Simulation summary

Within DD-RSH-CAM, the Vac_Sb^{0} defect in LiAcSbH [P3m1] (32-site supercell) (remark: doubtful) is found to have a net spin magnetization integrated over the cell of 0.500 μ_B and a highest spin moment of any atom of 0.016 μ_B.

Within r2SCAN, Mn substituting for Rh in RhCo7 [Fm-3m] (1 in 4) (remark: doubtful: two programs disagree under PBEsol) is found to have a net spin magnetization integrated over the cell of 59.12 μ_B and a highest spin moment of any atom of 3.469 μ_B.

A neutral Li interstitial in Cs3PS3 [R3m] (56-atom cell) was studied in PBEsol, where its net spin magnetization integrated over the cell equals 1 μ_B and its highest spin moment of any atom equals 0.276 μ_B.

Within r2SCAN, the Au_Zn defect in ZnN6 [C2] (25% Au substitution) is found to have a net spin magnetization integrated over the cell of 1 μ_B and a highest spin moment of any atom of 0.370 μ_B.

Al substituting for V in YVO4 [I41/amd] (1 in 6) was studied in r2SCAN+rVV10, where its net spin magnetization integrated over the cell equals 2 μ_B and its highest spin moment of any atom equals 0.374 μ_B.

Within r2SCAN, a neutral Ti vacancy in a sheet of ZrTi3Se8 (36-atom cell) (remark: doubtful: the moment doesn't fit the electron count, so bands are partly filled on this k-mesh) is found to have a net spin magnetization integrated over the cell of 1.5 μ_B and a highest spin moment of any atom of 0.400 μ_B.

Within PBEsol, the P_Si defect in naquite (FeSi) (1 in every 16 substituted) is found to have a net spin magnetization integrated over the cell of 1 μ_B and a highest spin moment of any atom of 0.091 μ_B.

Within r2SCAN+D3(BJ)-ATM, the Ti_Na^{0} defect in Na2Ti6O13 [C2/m] (42-site supercell) is found to have a net spin magnetization integrated over the cell of 3 μ_B and a highest spin moment of any atom of 1.280 μ_B.

Zn substituting for Pb in α-PbO2 [Pbcn] (1 in 8) was studied in r2SCAN, where its net spin magnetization integrated over the cell equals 2.031 μ_B and its highest spin moment of any atom equals 0.549 μ_B.

Within PBEsol, the Ba_La defect in Rb3LaCl6 [R-3] (1 in every 4 substituted) is found to have a net spin magnetization integrated over the cell of 1 μ_B and a highest spin moment of any atom of 0.122 μ_B.

Within N12, As substituting for Te (next to 6 Li and 3 Na) in NaLiTe [P-62m] (1 in 9) (remark: doubtful) is found to have a net spin magnetization integrated over the cell of 0.251 μ_B and a highest spin moment of any atom of 0.041 μ_B.

Within r2SCAN, the Co_C defect in SiC2N4 [Pn-3m] (1 in every 16 substituted) is found to have a net spin magnetization integrated over the cell of 1 μ_B and a highest spin moment of any atom of 0.882 μ_B.

Within PBEsol, Li substituting for Al (4-fold site) in sillimanite (Al2SiO5) [Pnma] (1 in 8) is found to have a net spin magnetization integrated over the cell of 2 μ_B and a highest spin moment of any atom of 0.481 μ_B.

The Vac_Cl^{0} defect in RbNbAsO5Cl [P4/nmm] (36-site supercell) was studied in PBEsol (remark: doubtful: the moment doesn't fit the electron count, so bands are partly filled on this k-mesh), where its net spin magnetization integrated over the cell equals 0.862 μ_B and its highest spin moment of any atom equals 0.195 μ_B.

Within HISS, the Hg_Ga defect in D03 Fe3Ga (25% Hg substitution) (remark: doubtful: the run may have ended in a false, metastable or unconverged electronic or spin state) is found to have a net spin magnetization integrated over the cell of 34.95 μ_B and a highest spin moment of any atom of 3.167 μ_B.

A neutral Pb vacancy in Rb2PbTe2 [Ibam] (30-atom cell) was studied in r2SCAN, where its net spin magnetization integrated over the cell equals 2 μ_B and its highest spin moment of any atom equals 0.158 μ_B.

Se substituting for Br in a sheet of ScBr3 (16.7% Se) was studied in MS-PBEl, where its net spin magnetization integrated over the cell equals 1 μ_B and its highest spin moment of any atom equals 0.523 μ_B.

Within HSE06, the La_Pr defect in NaCl-type PrO (1 in every 16 substituted) is found to have a net spin magnetization integrated over the cell of 32.47 μ_B and a highest spin moment of any atom of 2.124 μ_B.

The Nb_Al defect (site 2 of 2) in CaAl2O4 [P21/m] (1 in every 8 substituted) was studied in r2SCAN, where its net spin magnetization integrated over the cell equals 2 μ_B.

Mo substituting for Sb (site 1 of 3) in SbTe [P-3m1] (1 in 18) was studied in rVV10, where its net spin magnetization integrated over the cell equals 2.985 μ_B and its highest spin moment of any atom equals 2.161 μ_B.

Within r2SCAN, Er substituting for In (site 2 of 2) in In2Al3N5 [R3m] (1 in 6) is found to have a net spin magnetization integrated over the cell of 3 μ_B and a highest spin moment of any atom of 2.930 μ_B.

Within AM05, the Rh_Ti defect in MgAgAs-type TiPtGe (1 in every 8 substituted) (remark: doubtful: the moment doesn't fit the electron count, so bands are partly filled on this k-mesh) is found to have a net spin magnetization integrated over the cell of 0.567 μ_B and a highest spin moment of any atom of 0.221 μ_B.

A neutral Ag-on-Se antisite in AgAlSe2 [P-4m2] (32-atom cell) was studied in PBEsol (remark: doubtful: the moment doesn't fit the electron count, so bands are partly filled on this k-mesh), where its net spin magnetization integrated over the cell equals 0.842 μ_B and its highest spin moment of any atom equals 0.089 μ_B.

Within PBEsol, the Vac_P^{0} defect (4-fold site) in CsCd4P3 [P4/mmm] (32-site supercell) (remark: doubtful) is found to have a net spin magnetization integrated over the cell of 0.427 μ_B and a highest spin moment of any atom of 0.033 μ_B.